First-principles data

The reaction Si-N + H2O → Si-OH + H-N of one molecule with one Si-N bond in Si₃₆N₂₂C₂₈H₅₄ model of a-SiCN:H at 39 at% H (at one 1.77 Å bond picked as typical, with the attacked Si bonded to 1 N and 3 C, and the leaving N to 3 Si at angles of 113° and 119° to the bond) was studied in transition-state theory on r²SCAN+rVV10 (remark: not checked against measurements; the glass is a bond-switching model; no tunnelling or back reaction), where its log10 of the pre-exponential factor in s⁻¹ at 25 °C, including the zero-point contribution equals 12.9, its base-10 logarithm of the unimolecular rate constant in s⁻¹ for reaction of the pre-reactive complex at 400 °C equals -4.0, its common logarithm of the rate per bond in s⁻¹ at sorption equilibrium with 1 bar of gas at 400 °C equals -6.9, its log10 of the pre-exponential factor in s⁻¹ at 400 °C, including the zero-point contribution equals 11.8, its base-10 logarithm of the unimolecular rate constant in s⁻¹ for reaction of the pre-reactive complex at 900 °C equals 2.4 and its common logarithm of the rate per bond in s⁻¹ at sorption equilibrium with 1 bar of gas at 900 °C equals -1.6.
The reaction Si-CH3 + HF → Si-F + CH4 of one molecule with one Si-CH3 bond in hydrogenated amorphous silicon carbide (SiC:H) with 42% H (modelled as Si40C44H60) (at one 1.85 Å bond picked for a low transition state, with the attacked Si bonded to 4 C, and the leaving C to 3 H and 1 Si at angles of 105°, 111° and 116° to the bond) was studied in transition-state theory on r²SCAN+rVV10 (remark: not checked against measurements; the glass is a bond-switching model; no tunnelling or back reaction), where its log10 of the pre-exponential factor in s⁻¹ at 900 °C, including the zero-point contribution equals 12.3.
Within transition-state theory on r²SCAN+rVV10, the reaction P-O + HF → P-F + H-O of one molecule with one P-O bond in phosphorus-doped oxide (PSG) with 1 P per 8 Si (Si₃₂P₄O₇₄ cell) (at one 1.58 Å bond picked for a low transition state, with the attacked P bonded to 4 O, and the leaving O to 2 P at an angle of 132° to the bond) (remark: not checked against measurements; the glass is a bond-switching model; other bonds change too; the highest of 3 saddles; the molecule is no longer intact at the start; the H passes by way of another atom; rough, as the saddle's unstable mode wasn't resolved; a higher saddle may lie on the way; no tunnelling or back reaction) is found to have a log10 of the pre-exponential factor in s⁻¹ at 25 °C, including the zero-point contribution of 14.4, a base-10 logarithm of the unimolecular rate constant in s⁻¹ for reaction of the pre-reactive complex at 400 °C of 8.1, a log10 of the pre-exponential factor in s⁻¹ at 400 °C, including the zero-point contribution of 13.8, a base-10 logarithm of the unimolecular rate constant in s⁻¹ for reaction of the pre-reactive complex at 900 °C of 10.3 and a log10 of the pre-exponential factor in s⁻¹ at 900 °C, including the zero-point contribution of 13.6.
Within transition-state theory on r²SCAN+rVV10, the reaction Si-O + HCl → Si-Cl + H-O of one molecule with one Si-O bond in organosilicate glass (SiCOH) with two methyl groups to three Si (modelled as Si27C18O45H54) (at one 1.62 Å bond picked as typical, with the attacked Si bonded to 3 O and 1 C, and the leaving O to 2 Si at an angle of 150° to the bond) (remark: not checked against measurements; the glass is a bond-switching model; rough, as the saddle's unstable mode wasn't resolved; no tunnelling or back reaction) is found to have a log10 of the pre-exponential factor in s⁻¹ at 900 °C, including the zero-point contribution of 11.5.
The reaction Si-O + HCl → Si-Cl + H-O of one molecule with one Si-O bond in Si₂₂C₂₂O₃₃H₆₆ model of organosilicate glass (SiCOH) with a methyl-to-silicon ratio of 1 (at one 1.65 Å bond picked for a low product, with the attacked Si bonded to 3 O and 1 C, and the leaving O to 2 Si at an angle of 128° to the bond) was studied in transition-state theory on r²SCAN+rVV10 (remark: not checked against measurements; the glass is a bond-switching model; rough, as the saddle's unstable mode wasn't resolved; no tunnelling or back reaction), where its log10 of the pre-exponential factor in s⁻¹ at 25 °C, including the zero-point contribution equals 11.0, its base-10 logarithm of the unimolecular rate constant in s⁻¹ for reaction of the pre-reactive complex at 400 °C equals 1.9, its common logarithm of the rate per bond in s⁻¹ at sorption equilibrium with 1 bar of gas at 400 °C equals -3.5, its log10 of the pre-exponential factor in s⁻¹ at 400 °C, including the zero-point contribution equals 11.5, its base-10 logarithm of the unimolecular rate constant in s⁻¹ for reaction of the pre-reactive complex at 900 °C equals 6.2 and its common logarithm of the rate per bond in s⁻¹ at sorption equilibrium with 1 bar of gas at 900 °C equals 0.3.